DFT results

Crystal & Symmetry & Case & Theory & Result & experimental value \\
\hline
D022 titanium trialuminide & - & - & r2SCAN meta-GGA & electronic density of states near the Fermi level (within about 0.2 eV) 0.404 states/eV per atom; average Fermi velocity 4.999 10⁵ m/s; VRH shear modulus G 96.87 GPa; VRH Young's modulus 227.1 GPa; second-order elastic constant C$_{11}$ 209.4 GPa; second-order elastic constant C$_{12}$ 92.35 GPa & shear modulus 93 GPa (tI8, polycrystal, average of single-crystal constants), Young's modulus 215 GPa, C11 217.7 GPa (tetragonal, single crystal), C12 57.7 GPa (tetragonal, single crystal) \\
tetragonal hafnium germanide Hf$_{2}$Ge & I4/mcm & - & DFT (PBE) & electronic density of states near the Fermi level (within about 0.2 eV) 0.396 states/eV per atom & - \\
TiZr2N3 & I4/mmm & on the lattice of HfZr2N3 & DFT (PBEsol) & electronic density of states near the Fermi level (within about 0.2 eV) 0.384 states/eV per atom; Drude plasma energy ħω_p averaged over directions 6.833 eV; ω$_{p}$ (basal plane) 7.678 eV; Drude plasma energy ħω_p along the c axis 4.708 eV; (ρλ)_avg over directions 7.896 10⁻¹⁶ Ω m²; ab-plane ρ × λ 6.556 10⁻¹⁶ Ω m² & - \\
A15 Nb$_{3}$Ga & - & - & DFT (PBE) & electronic density of states near the Fermi level (within about 0.2 eV) 1.540 states/eV per atom & - \\
tetragonal ZrIn intermetallic & P4/nmm & using the ZrAg cell parameters & r2SCAN meta-GGA & electronic density of states near the Fermi level (within about 0.2 eV) 1.221 states/eV per atom; average Fermi velocity 2.974 10⁵ m/s & - \\
trigonal MoZr$_{2}$C$_{2}$N & P3m1 & - & DFT (PBEsol) & electronic density of states near the Fermi level (within about 0.2 eV) 0.370 states/eV per atom; VRH shear modulus G 169.2 GPa; VRH Young's modulus 420.0 GPa; second-order elastic constant C$_{11}$ 480.0 GPa; second-order elastic constant C$_{12}$ 150.0 GPa; second-order elastic constant C$_{13}$ 177.0 GPa & - \\
B2 SbIn & - & - & DFT (PBE) & electronic density of states near the Fermi level (within about 0.2 eV) 0.612 states/eV per atom; average Fermi velocity 10.67 10⁵ m/s & - \\
tetragonal calcium nickel silicide CaNi$_{2}$Si$_{2}$ & I4/mmm & - & DFT-LDA & electronic density of states near the Fermi level (within about 0.2 eV) 0.565 states/eV per atom & - \\
hexagonal titanium molybdenum nitride TiMoN$_{2}$ & P$\bar{6}$m2 & - & DFT (PBEsol) & electronic density of states near the Fermi level (within about 0.2 eV) 0.347 states/eV per atom; average Fermi velocity 2.078 10⁵ m/s; VRH shear modulus G 227.5 GPa; VRH Young's modulus 555.4 GPa; second-order elastic constant C$_{11}$ 614.4 GPa; second-order elastic constant C$_{12}$ 204.5 GPa & - \\
hexagonal close-packed ruthenium & - & - & DFT (PBEsol) & electronic density of states near the Fermi level (within about 0.2 eV) 0.792 states/eV per atom; average Fermi velocity 6.592 10⁵ m/s; VRH shear modulus G 220.4 GPa; VRH Young's modulus 546.7 GPa; second-order elastic constant C$_{11}$ 634.9 GPa; second-order elastic constant C$_{12}$ 200.1 GPa & shear modulus 172.7 GPa, Young's modulus 411.88 GPa, C11 562.6 GPa (hcp, single crystal, 298 K, adiabatic), C12 188 GPa (hcp, 300 K) \\
InAuPdSn & P3m1 & - & DFT-LDA & electronic density of states near the Fermi level (within about 0.2 eV) 0.478 states/eV per atom; average Fermi velocity 8.242 10⁵ m/s & - \\
tetragonal TaIrCo$_{2}$ intermetallic & P4/mmm & - & r2SCAN meta-GGA & electronic density of states near the Fermi level (within about 0.2 eV) 0.622 states/eV per atom; average Fermi velocity 3.504 10⁵ m/s & - \\